Computed values

r2SCAN+rVV10 gives the (110) surface of MgCd4S5 (I-4) (ending in half a plane of S over Cd, S and Cd, from the bulk band edges) an ionization potential (IP) of 7.0 eV. r2SCAN+rVV10 predicts that a random solid solution of SbxBi1−xTe (x = 0.25) (P-3m1) has an average volume per atom of 34 A^3/atom. r2SCAN with HSE06 band edges predicts that Ta_In in TaInSr2O6 (C2/m) (in the growth that favours it most) has a formation energy in the +2 charge state with the Fermi level at the valence band maximum of -7.07 eV, a formation energy in the +1 charge state with the Fermi level at the valence band maximum of -2.18 eV, a formation energy in the 0 charge state with the Fermi level at the valence band maximum of 2.90 eV and a formation energy in the -1 charge state with the Fermi level at the valence band maximum of 8.03 eV. r2SCAN+rVV10 with HSE06 band edges gives interstitial Na in zinc-blende InP (F-43m) (in the growth that favours it most) a formation energy in the +1 charge state with the Fermi level at the valence band maximum of -0.21 eV and a formation energy in the 0 charge state with the Fermi level at the valence band maximum of 1.19 eV. r2SCAN with HSE06 band edges predicts that Al on Mg's site in Mg4Nb2O9 (P-3c1) (site 4d at 1/3 2/3 0.31) (remark: further charges may be stable) has a ZPL energy for hole capture by the 0 charge state of 4.25 eV, a reorganization energy for hole capture by the q = 0 defect of 1.06 eV, a mean energy of the phonons coupled to hole capture by a centre of charge 0 of 73 meV, a lower bound on the Huang–Rhys factor S for hole capture in charge state 0 of 14.5, a classical hole capture barrier (q = 0) of 2.41 eV and an emission peak energy for radiative hole capture in charge state 0 of 3.19 eV. HSE gives the (101) surface of FeSnF6 (P-1) (ending in F over 2 F, from the bulk band edges) an electron affinity (EA) of 4.7 eV. HSE predicts that the Cr2Ba2CsF11(001) surface (I4/mmm) (outermost layer a half-occupied layer of CsF, subsurface Cr, from the bulk band edges) has an ionization potential (IP) of 7.2 eV. r²SCAN predicts that the AlNa3S3(10-2) surface (P2_1/c) (outermost layer Na, subsurface Na) has a surface relaxation Δz of the outer Na atoms (relative to the slab center, outward positive) of -0.84 Å. HSE gives the V_O-N_O associate in θ-aluminium oxide a pairing energy (p-type limit, EF = Ev, energy cost of separating the pair) of -1.89 eV, a pairing energy (EF = Ev + Eg/2, energy cost of separating the pair) of 1.56 eV, a pairing energy (n-type limit, EF = Ec, energy cost of separating the pair) of 0.18 eV and a pairing energy (neutral defects, energy cost of separating the pair) of 1.41 eV. r²SCAN gives the MnSiON(001) surface (Pca2_1) (outermost layer a half-occupied layer of O, subsurface MnN and, on the other side, outermost layer a half-occupied layer of O, subsurface Si) a half the trace of the mean surface stress tensor (tensile positive) of 2.4 N/m. r²SCAN gives a neutral Al vacancy in B2 RhAl (Pm-3m) (Al-rich) a defect formation energy of 2.1 eV. r²SCAN gives the AlRu2Sc(111) surface (P4/mmm) (outermost layer AlRu2Sc, subsurface AlRu2Sc) a workfunction of 4.3 eV. HSE gives Be_B in Sr6ScAlB6O18 (R-3) a (+/-) level relative to the valence band maximum of 1.39 eV and a (+/-) level's depth below the conduction band minimum of 5.50 eV. r2SCAN with HSE06 band edges predicts that Ru on Sr's site in cubic SrTiO3 (Pm-3m) (remark: further charges may be stable; The perfect crystal gains by a distortion that a defect or a carrier set off in the larger supercell, so it is probably unstable at 0 K, and these numbers are for the undistorted form) has a N_unpaired (q = +3) of 1, a N_unpaired (q = +1) of 1, a N_unpaired (q = 0) of 0.00 and a N_unpaired (q = -2) of 0.00. HSE predicts that a random solid solution of CuInxSc1−xO2 (x = 0.367) (R-3m) has a theoretical Eg of 2.9 eV. HSE predicts that W on Hf's site in monoclinic HfO2 (P21/c) (remark: some electrons of W_Hf(-3) may be the host's own; shallow levels aren't counted) has a most negative stable charge state of -3 e.